Calculated properties

- Si(001)-(2×1):H surface, apart from the reacting sites, reaction Si3H8(g) → Si2H5* + SiH3* (dissociative adsorption) at neighbouring atoms of two dimers in one row (bare Ge and bare Ge), 2.36 nm² supercell: r²SCAN+rVV10 distance between Si and Ge at the transition state, the shorter of two bonds the reaction forms 2.66 Å, distance between Si and Ge at the transition state, the longer of two bonds the reaction forms 2.88 Å, TS bond length of the Si–Si bond that is cleaved 2.43 Å, νi(TS), lower bound 28 cm-1
- Ge(001)-(2×1):H surface, apart from the reacting sites, reaction SiH2Cl2(g) → SiHCl2* + H* (dissociative adsorption) at the two atoms of one dimer (bare Ge and bare Ge), 2.56 nm² supercell: r²SCAN+rVV10 d(Si–Ge) at the TS (bond formed) 2.75 Å, d(H–Ge) at the TS (bond formed) 1.74 Å, TS bond length of the Si–H bond that is cleaved 1.64 Å, νi(TS), lower bound 101 cm-1